Calculated properties

According to r2SCAN meta-GGA, FeCoNi in I4mm has a mean density of states in a window of roughly ±0.4 eV centred on EF of 0.781 states/eV per atom, a spin polarization around the Fermi energy of -65.02 % and a maximum local spin moment of 2.821 μB.
According to GGA-PBEsol, an I substitutional on S (next to 3 Ta) in TaWS4 in P-6m2 (on 1 of 16 sublattice sites) has a mean density of states in a window of roughly ±0.4 eV centred on EF of 0.248 states/eV per atom.
At the vdW-DF-C09 level, a neutral Ti-site vacancy (site 2 of 2) in HfNbTi2O8 in Cmm2 (supercell size: 24 atoms) (remark: doubtful) shows a mean density of states in a window of roughly ±0.4 eV centred on EF of 0.365 states/eV per atom.
According to GGA-PBEsol, a neutral N-site vacancy in HfMoCN in P3m1 (supercell size: 36 atoms) has a mean density of states in a window of roughly ±0.4 eV centred on EF of 0.418 states/eV per atom.